{"formula": "the reaction Mo(CH2CHCH2)(Cp)* → Mo(CH2CHCH2)* + (Cp)* on Mo(111)", "xc": "harmonic transition-state theory on r2SCAN+rVV10//rev-vdW-DF2", "remark": "the same calculation in rev-vdW-DF2 missed its lab check on barriers; an adsorbate's ring lies on the surface, and has nearly left its metal; DFT didn't follow the whole path", "log10 of the rate constant of the forward reaction in s⁻¹ at 200 °C": 1.7, "log10 of the rate constant of the forward reaction in s⁻¹ at 300 °C": 3.6, "log10 of the rate constant of the forward reaction in s⁻¹ at 400 °C": 4.9}
{"formula": "the reaction COH* → OH* + C* on Al-terminated NiAl(100)", "xc": "harmonic transition-state theory on RPBE//rev-vdW-DF2", "remark": "the saddle has no imaginary mode on a rigid slab", "log10 of the rate constant of the forward reaction in s⁻¹ at 200 °C": 4.9, "log10 of the rate constant of the forward reaction in s⁻¹ at 300 °C": 6.1, "log10 of the rate constant of the forward reaction in s⁻¹ at 400 °C": 7.0, "log10 of the reverse rate constant in s⁻¹ at 300 °C, per site at unit coverages": -13.2}
{"formula": "dissociation of cyclo[CH(O)CHCH2CH2CHCH]* into chd* and O* on the Ir(100) surface", "case": "chd: 1,3-cyclohexadiene", "xc": "harmonic transition-state theory on r2SCAN+rVV10//rev-vdW-DF2", "remark": "the same calculation in rev-vdW-DF2 missed its lab check on barriers", "log10 of the rate constant of the forward reaction in s⁻¹ at 200 °C": 3.1, "log10 of the rate constant of the forward reaction in s⁻¹ at 300 °C": 4.9, "log10 of the rate constant of the forward reaction in s⁻¹ at 400 °C": 6.1, "log10 of the reverse rate constant in s⁻¹ at 300 °C, per site at unit coverages": 0.1}
{"formula": "the reaction Ru(Me-amd)2(CO)2* → Ru(Me-amd)(CO)2* + Me-amd* on Ru(0001) precovered with 1.9 Me-amd per nm²", "case": "1.59 nm² cell, Me-amd: N,N'-dimethylacetamidinate", "xc": "harmonic transition-state theory on RPBE//rev-vdW-DF2", "remark": "may be too fast, as any rise to the separated fragments isn't counted; the reactant is unbound in this method, so this means little", "log10 of the rate constant of the forward reaction in s⁻¹ at 200 °C": 8.7, "log10 of the rate constant of the forward reaction in s⁻¹ at 300 °C": 9.7, "log10 of the rate constant of the forward reaction in s⁻¹ at 400 °C": 10.4}
{"formula": "formation of Si* and Me-amd* from SiN(C(CH3)(NCH3))(CH3)* on the (0001) facet of Co", "case": "Me-amd: N,N'-dimethylacetamidinate", "xc": "harmonic transition-state theory on rev-vdW-DF2", "remark": "this method missed its lab check on barriers", "log10 of the rate constant of the forward reaction in s⁻¹ at 200 °C": 10.3, "log10 of the rate constant of the forward reaction in s⁻¹ at 300 °C": 10.7, "log10 of the rate constant of the forward reaction in s⁻¹ at 400 °C": 10.9, "log10 of the reverse rate constant in s⁻¹ at 300 °C, per site at unit coverages": 10.3}
{"formula": "the reaction Rh(acac)(CO)2* → Rh(CO)2* + acac* on Rh(211) precovered with 7.9 O per nm²", "case": "1.78 nm² cell, acac: acetylacetonate", "xc": "harmonic transition-state theory on optB88-vdW//rev-vdW-DF2", "remark": "the same calculation in rev-vdW-DF2 missed its lab check on clean surfaces' barriers; the surface itself rearranges; DFT didn't follow the whole path; may be too fast, as any rise to the separated fragments isn't counted", "log10 of the rate constant of the forward reaction in s⁻¹ at 200 °C": 5.3, "log10 of the rate constant of the forward reaction in s⁻¹ at 300 °C": 6.5, "log10 of the rate constant of the forward reaction in s⁻¹ at 400 °C": 7.4, "log10 of the reactive sticking coefficient at 300 °C, neglecting site blocking by the layer": 0.0}
{"formula": "dissociation of adsorbed AlHCl into AlCl* and H* on Al-terminated ZrAl3(110) (D0₂₃ structure)", "xc": "harmonic transition-state theory on r2SCAN+rVV10//rev-vdW-DF2", "remark": "the same calculation in rev-vdW-DF2 missed its lab check on barriers", "log10 of the rate constant of the forward reaction in s⁻¹ at 200 °C": 10.5, "log10 of the rate constant of the forward reaction in s⁻¹ at 300 °C": 11.0, "log10 of the rate constant of the forward reaction in s⁻¹ at 400 °C": 11.4, "log10 of the reverse rate constant in s⁻¹ at 300 °C, per site at unit coverages": 11.1}
{"formula": "reaction Ni(dmap)2* → Ni(CH3N(CH3)CHCH(CH3)O)(dmap)* + H* on Ni/Si-terminated NiSi(111) precovered with 5.2 Cl per nm²", "case": "1.54 nm² cell, dmap: 1-dimethylamino-2-propoxide", "xc": "harmonic transition-state theory on rev-vdW-DF2", "remark": "this method missed its lab check on clean surfaces' barriers; the layer rearranges into a higher form than its reference, and a lower one may exist; the search may have missed a lower arrangement of the layer; may be too fast, as any rise to the separated fragments isn't counted", "log10 of the rate constant of the forward reaction in s⁻¹ at 200 °C": 1.9, "log10 of the rate constant of the forward reaction in s⁻¹ at 300 °C": 3.8, "log10 of the rate constant of the forward reaction in s⁻¹ at 400 °C": 5.2, "log10 of the reactive sticking coefficient at 300 °C, neglecting site blocking by the layer": 0.0}
{"formula": "elementary step Si2Cl6* + * → SiCl2SiCl3* + Cl* on Mo5Si3(110) with Si termination", "xc": "harmonic transition-state theory on RPBE//rev-vdW-DF2", "remark": "the reactant is unbound in this method, so this means little", "log10 of the rate constant of the forward reaction in s⁻¹ at 200 °C": 4.1, "log10 of the rate constant of the forward reaction in s⁻¹ at 300 °C": 5.5, "log10 of the rate constant of the forward reaction in s⁻¹ at 400 °C": 6.4}
{"formula": "SiH3CH3(ad) → SiH2CH3(ad) + H(ad) on Co/Si-terminated CoSi(100) precovered with CH3 at 6.8 × 10¹⁴ cm⁻²", "case": "in-plane cell area 1.17 nm²", "xc": "harmonic transition-state theory on rev-vdW-DF2", "remark": "this method missed its lab check on clean surfaces' barriers; the layer rearranges into a higher form than its reference, and a lower one may exist", "log10 of the rate constant of the forward reaction in s⁻¹ at 200 °C": 12.4, "log10 of the rate constant of the forward reaction in s⁻¹ at 300 °C": 12.7, "log10 of the rate constant of the forward reaction in s⁻¹ at 400 °C": 12.9, "log10 of the reverse rate constant in s⁻¹ at 300 °C, per site at unit coverages": 10.1}
{"formula": "reaction Cu(P(CH3)3)(Cp)* → Cu(cyclo[CCHCHCHCH])(P(CH3)3)* + H* on Al-terminated θ-CuAl2(001) precovered with 6.0 C2H5 per nm²", "case": "in-plane cell area 1.83 nm²", "xc": "harmonic transition-state theory on rev-vdW-DF2", "remark": "this method missed its lab check on clean surfaces' barriers; the surface itself rearranges; it may split as it lands; the barrier may be too high, as the path starts above the reactants' lowest state; the layer rearranges into a higher form than its reference, and a lower one may exist; the search may have missed a lower arrangement of the layer; may be too fast, as any rise to the separated fragments isn't counted", "log10 of the rate constant of the forward reaction in s⁻¹ at 200 °C": -18.2, "log10 of the rate constant of the forward reaction in s⁻¹ at 300 °C": -12.9, "log10 of the rate constant of the forward reaction in s⁻¹ at 400 °C": -9.2}
{"formula": "the reaction Mo(NH3)P* → MoP* + NH3* on Mo/N-terminated β-Mo2N(001)", "xc": "harmonic transition-state theory on r2SCAN+rVV10//rev-vdW-DF2", "remark": "the same calculation in rev-vdW-DF2 missed its lab check on barriers", "log10 of the rate constant of the forward reaction in s⁻¹ at 200 °C": 3.7, "log10 of the rate constant of the forward reaction in s⁻¹ at 300 °C": 5.2, "log10 of the rate constant of the forward reaction in s⁻¹ at 400 °C": 6.3}
{"formula": "reaction SiH2I2* → SiH2I* + I* on Si-terminated MnP-type RhSi(011) (axes b < a < c) precovered with 12.6 Si per nm²", "case": "in-plane cell area 1.58 nm²", "xc": "harmonic transition-state theory on optB88-vdW//rev-vdW-DF2", "remark": "the same calculation in rev-vdW-DF2 missed its lab check on clean surfaces' barriers; the search may have missed a lower arrangement of the layer", "log10 of the rate constant of the forward reaction in s⁻¹ at 200 °C": 9.3, "log10 of the rate constant of the forward reaction in s⁻¹ at 300 °C": 9.8, "log10 of the rate constant of the forward reaction in s⁻¹ at 400 °C": 10.2, "log10 of the reverse rate constant in s⁻¹ at 300 °C, per site at unit coverages": 1.3, "log10 of the reaction probability per incident gas molecule at 300 °C": -0.8}
{"formula": "reaction Ta(CH2)* → Ta* + CH2* on N-terminated ε-TaN(10-11)", "xc": "harmonic transition-state theory on optB88-vdW//rev-vdW-DF2", "remark": "the same calculation in rev-vdW-DF2 missed its lab check on barriers", "log10 of the rate constant of the forward reaction in s⁻¹ at 200 °C": 4.7, "log10 of the rate constant of the forward reaction in s⁻¹ at 300 °C": 6.1, "log10 of the rate constant of the forward reaction in s⁻¹ at 400 °C": 7.1, "log10 of the reverse rate constant in s⁻¹ at 300 °C, per site at unit coverages": 9.5}
{"formula": "reaction Ru(dmbd)(CO)3* → Ru(dmbd)(CO)2* + CO* on Al/Ru-terminated RuAl(110)", "case": "dmbd: 2,3-dimethylbutadiene", "xc": "harmonic transition-state theory on optB88-vdW//rev-vdW-DF2", "remark": "the same calculation in rev-vdW-DF2 missed its lab check on barriers", "log10 of the rate constant of the forward reaction in s⁻¹ at 200 °C": 12.4, "log10 of the rate constant of the forward reaction in s⁻¹ at 300 °C": 12.5, "log10 of the rate constant of the forward reaction in s⁻¹ at 400 °C": 12.6, "log10 of the reverse rate constant in s⁻¹ at 300 °C, per site at unit coverages": 0.1, "log10 of the reaction probability per incident gas molecule at 300 °C": 0.0}
{"formula": "HfH(NH2)Cl* dissociation into HfHCl* and NH2* on the Hf/N-terminated HfN(100) surface", "xc": "harmonic transition-state theory on RPBE//rev-vdW-DF2", "log10 of the rate constant of the forward reaction in s⁻¹ at 200 °C": 0.5, "log10 of the rate constant of the forward reaction in s⁻¹ at 300 °C": 2.7, "log10 of the rate constant of the forward reaction in s⁻¹ at 400 °C": 4.2, "log10 of the reverse rate constant in s⁻¹ at 300 °C, per site at unit coverages": 9.8}